Simulation summary

1. Tl2MnBr5 (P3): r²SCAN+U+rVV10 magnetic moment 0.00 μB per atom
2. Zr$_{2}$B$_{2}$H$_{3}$ (R$\bar{3}$m): PBE magnetic moment 0.00 μB per atom
3. Y$_{2}$RbSbS$_{5}$ (P2$_{1}$/c): r²SCAN magnetic moment 0.00 μB per atom
4. K3Nb(O2)4 (I-42m): r²SCAN+rVV10 magnetic moment 0.00 μB per atom
5. WTe$_{2}$ (Pnma): r²SCAN+D4 magnetic moment 0.00 μB per atom
6. BaNi2CoO6 (P312): r²SCAN (remark: the magnetic order is undecided) magnetic moment 0.10 μB per atom
7. VZnCuSe$_{4}$ (I$\bar{4}$): r²SCAN+rVV10 magnetic moment 0.00 μB per atom
8. BiRbTe$_{2}$ (R$\bar{3}$m): r²SCAN magnetic moment 0.00 μB per atom
9. Be$_{3}$P$_{2}$ (I4$_{1}$/acd): r²SCAN+rVV10 magnetic moment 0.00 μB per atom
10. rhombohedral LaOF (R$\bar{3}$m): r²SCAN magnetic moment 0.00 μB per atom
11. Mg12Ni2Pb3 (I4/mmm): r²SCAN magnetic moment 0.00 μB per atom
12. W$_{2}$VNb (Fm$\bar{3}$m): r²SCAN magnetic moment 0.00 μB per atom
13. ilmenite-type MnMgO$_{3}$: r²SCAN+U magnetic moment 0.60 μB per atom
14. Au$_{2}$YCaSi$_{2}$ (P$\bar{6}$m2): r²SCAN magnetic moment 0.00 μB per atom
15. Fe$_{2}$Sr$_{7}$O$_{11}$ (I4/mmm): r²SCAN (remark: the magnetic order is undecided) magnetic moment 0.39 μB per atom
16. SnAgSr (P$\bar{6}$m2): r²SCAN magnetic moment 0.00 μB per atom
17. CrAuF$_{6}$ (P$\bar{1}$): r²SCAN+U magnetic moment 0.00 μB per atom
18. Ni$_{8}$Mn$_{3}$Sb$_{5}$ (Pm$\bar{3}$m): r²SCAN magnetic moment 0.84 μB per atom
19. NiFeBaSb$_{2}$ (I$\bar{4}$m2): r²SCAN magnetic moment 0.00 μB per atom
20. Ni$_{2}$USi$_{2}$ (P4/nmm): r²SCAN magnetic moment 0.00 μB per atom
21. MoCl3 (R-3c): r²SCAN+U+rVV10 (remark: the magnetic order is undecided) magnetic moment 0.75 μB per atom
22. VAu$_{2}$TlO$_{4}$ (P$\bar{4}$2$_{1}$c): r²SCAN magnetic moment 0.00 μB per atom
23. Zn$_{2}$IrLa (Cmcm): r²SCAN magnetic moment 0.00 μB per atom
24. CaCs$_{2}$I$_{2}$Cl$_{2}$ (I4/mmm): r²SCAN magnetic moment 0.00 μB per atom